Calculated properties

compound; space group; case; theory; remark; energy of formation [eV]
AcTlI; -; neutral Tl-on-I antisite in a sheet, 24-atom cell, from the pure elements; DFT-PBEsol; -; 4.02
TaNbSi₂P₂; P4mm; neutral missing Ta atom (V_Ta), supercell size: 24 atoms, reference: pure elements; DFT-r2SCAN; -; 4.44
Hf₂CSn; R-3m; neutral Hf self-interstitial (Hfᵢ), supercell size: 28 atoms, reference: pure elements; DFT-HSE06; doubtful: it includes the strain energy of another functional's geometry; 4.82
Cs₂MoF₆; P-3m1; neutral H interstitial defect (Hᵢ), supercell size: 27 atoms, reference: pure elements; SCAN+rVV10; doubtful: it includes the strain energy of another functional's geometry; 0.84
SrCa₂Zn₂Ga₂; R-3m; neutral Ga self-interstitial (Gaᵢ), supercell size: 28 atoms, reference: pure elements; BLYP; doubtful: it includes the strain energy of another functional's geometry; 0.00
HgGeF₆; R-3; neutral missing F atom (V_F), supercell size: 32 atoms, reference: pure elements; DFT-HSE06; doubtful: it includes the strain energy of another functional's geometry; 4.16
Au12AgZn3; P4/mmm; neutral Ag interstitial, 32-atom cell, from the pure elements; DFT-HSE06; doubtful: it includes the strain energy of another functional's geometry; 2.91
LaMn₂Al₂C; P4/mmm; neutral missing La atom (V_La), supercell size: 24 atoms, reference: pure elements; DFT (LDA); doubtful: it includes the strain energy of another functional's geometry; 3.73